Within DFT-r2SCAN, the nickel zinc boride Ni4ZnB (space group Immm, no. 71) is found to have a volume of 10.2 Å³/atom.